Computed values

HfPt₆Zn₅ intermetallic [Cmmm]
functional: DFT-r2SCAN
density of states at the Fermi energy: 0.19 per eV per atom

MgPd5In4 [P4/mmm]
functional: DFT-r2SCAN
density of states at the Fermi energy: 0.33 per eV per atom

Pt2Cu3Au3 [Immm]
functional: DFT-r2SCAN
density of states at the Fermi energy: 0.41 per eV per atom

molybdenum nickel phosphide MoNi₃P₂ [Pmc2₁]
functional: DFT-r2SCAN
density of states at the Fermi energy: 0.40 per eV per atom

Y₃Pt₄Ga₂ intermetallic [C2/m]
functional: DFT-r2SCAN
density of states at the Fermi energy: 0.64 per eV per atom

Mg2NbIr5B2 [P4/mbm]
functional: DFT-r2SCAN
density of states at the Fermi energy: 0.28 per eV per atom

strontium platinum germanide Sr₂Pt₂Ge [Fdd2]
functional: DFT-r2SCAN
density of states at the Fermi energy: 0.34 per eV per atom

zirconium gallium boride Zr₆Ga₂B [P6̄2m]
functional: DFT-r2SCAN
density of states at the Fermi energy: 1.18 per eV per atom